Simulation summary

* Si, Au_Si-Bi_Si complex, charge -1, spin 1/2, about C1 symmetry, nucleus: Si with 3 Si at 2.32 Å and 1 Au at 2.35 Å, 4.13 Å from the atom with the most spin: DD-PBE0 on HSE06 geometries net unpaired spin inside the atomic Voronoi polyhedron 0.016 electrons
* the reaction Ta(CH3)3Cl2* → Ta(CH2)(CH3)2Cl2* + H* on Al-terminated Al3Ta(110) precovered with 7.2 Cl per nm², 1.4 nm² cell: harmonic transition-state theory on RPBE//rev-vdW-DF2 (remark: the surface itself rearranges; the layer rearranges into a lower form than its reference; the layer has a lower arrangement that the search missed; counts from the reactant's rearranged layer; may include a further rebuilding of the surface; a lower path may have been missed; may be too fast, as any rise to the separated fragments isn't counted; the reactant is unbound in this method, so this means little) log₁₀ of the forward rate constant kf (s⁻¹) at 200 °C -8.6, log₁₀ of the forward rate constant kf (s⁻¹) at 300 °C -4.8, log₁₀ of the forward rate constant kf (s⁻¹) at 400 °C -2.2
* (2×2)-O/Ru(0001), 0.25 ML in hcp hollow sites, band of the symmetric Ru-O stretch of O bonded to three Ru and Ti (the lower in wavenumber of 2 such; one mode per cell) at the reacting site after the step TiCl4 → TiCl3* + Cl*, 1.0 nm² per periodic cell: DFT-PBEsol (remark: the product may have lower forms) average length of the stretching bonds 2.159 Å
* bare MgO(100), one impact of a neutral 15 eV Ar atom, incident along the normal, aimed at a point 0.1 Å from the middle of the widest gap between the top atoms, on a line that passes 1.40 Å from O at the top and 1.45 Å from Mg at the top, slab at 0 K, depths below the host's highest atom, negative above it: r2SCAN molecular dynamics (remark: the total energy wasn't well conserved; one trajectory, not a mean) slab KE at t = 74 fs 2.75 eV, slab KE at t = 107 fs 6.08 eV, slab KE at t = 125 fs 6.86 eV, slab KE at t = 138.7 fs 4.09 eV, slab KE at t = 151.8 fs 4.18 eV, slab KE at t = 164.9 fs 4.50 eV
* α-AlF3(01-12) at its sixfold site, reaction Al* + 3 F* + Zn(C2H5)2(g) → Al vacancy + AlF2(C2H5)(g) + ZnF(C2H5)(g) at a top Al atom (originally bonded to 6 F), 1.92 nm² cell: rev-vdW-DF2//r2SCAN+rVV10 (remark: r2SCAN+rVV10 missed its lab check on which materials etch) total reaction energy per atom removed 5.30 eV
* an O vacancy with added F near the interface of amorphous Hf0.5Zr0.5O2 on amorphous SiO2, 0.3 Å into the amorphous Hf0.5Zr0.5O2 from interface 1: DFT-HSE06 (remark: one site in one model; includes a wider rearrangement of the stack; its depth differs with its charge; this method missed its lab check) (+1/-1) charge transition level above the VBM of amorphous Hf0.5Zr0.5O2 3.99 eV
* 2×2-reconstructed InN(0001) surface with N adatoms and H coverage, reaction B(C2H5)3(g) + H* → B(C2H5)2* + C2H6(g) (exchange with a surface group; the molecule's C atom bonds to the surface group's H atom, and the rest of the molecule stays on the surface) at a surface N adatom, in-plane supercell area 1.30 nm²: RPBE//r2SCAN+rVV10 (remark: not checked against measurements) activation barrier relative to the adsorbed state 1.83 eV, apparent activation energy (TS relative to the separated reactants) 1.81 eV, barrier for the back reaction of the adsorbed products 2.41 eV
* the C40 VSi2(0001) / 7 atomic planes of Ta-terminated rock-salt TaN(111) / C40 VSi2(0001) junction, listed from the bottom up, matched at 3:7:3 surface cells, strained by up to 3.1%, each crystal's close-packed rows turned from the last one's by 18° then 18°: DFT-PBEsol (remark: the same calculation in r2SCAN missed its lab check; an idealized interface) work of adhesion between the lower VSi2 and the TaN 5.02 J/m^2
* HfZrO4 [Pc], Sr on Hf's site next to Y on Hf's site, polar orthorhombic phase, Hf and Zr in alternate (001) planes, charge 0, spin 1/2, about C1 symmetry, nucleus: O with 2 Zr at 2.11 to 2.13 Å, 1 O at 2.30 Å and 1 Sr at 2.45 Å, with the most spin: r2SCAN on HSE06 geometries (remark: a lower, rearranged state exists; in a test radical the isotropic part was over 25% off the all-electron value) isotropic ¹⁷O hyperfine constant A_iso -84.7 MHz, anisotropic ¹⁷O hyperfine coupling constant b (A∥ = a + 2b) -96.8 MHz
* non-crystalline Ga-Zn oxide of metal composition Ga:Zn = 1:2, O atom (bonded to 1 Ga and 2 Zn; to 1 Ga and 3 Zn without the defect; 2.91 Å from the defect) at an O vacancy holding one H (charge -1; as H on metal; the missing O was bonded to 2 Ga and 1 Zn; nearest metals Zn at 1.8 Å, Ga at 1.9 Å, Ga at 2.1 Å, Zn at 2.7 Å and Ga at 3.4 Å): DFT-r2SCAN (remark: such values missed their lab check; a learned potential made the glass; metals trap two of the electrons, and in HSE06 such forms are almost never as stable as charge +1; the sign means little, as η is near 1) C_Q (e²qQ/h) of ¹⁷O 3.29 MHz, EFG tensor asymmetry 1
* Ta2N [P-31m], dissolved In, rich limits set by the pure elements or spontaneous vacancies, ignoring other compounds: DFT-r2SCAN (remark: this method missed its lab check) equilibrium Ea for Ta-vacancy-assisted diffusion from the ground-state site, Ta-rich 6.08 eV, equilibrium activation energy Q for diffusion via Ta vacancies in the N-rich limit, measured from its lowest-energy site 4.54 eV
* hydrolytic Zr–N bond scission by H2O in aqueous solution (oxidised zirconium nitride surface modelled as a ZrF3-NH2 cluster), +3 explicit H2O, pure H2O, hydrolysis: PBE0-D3(BJ)/SMD//B3LYP-D4 (remark: this method missed its lab check; the change with temperature is unreliable; the metal has fewer neighbors than in many solids, so may react far more easily than its film; the metal may hold too few waters; ωB97M-V's barriers on metals are below measured ones) log10(k_Eyring/s⁻¹) per bond at 80 °C in pure water 4.8, log10(k_Eyring/s⁻¹) per bond at 160 °C in pure water 6.2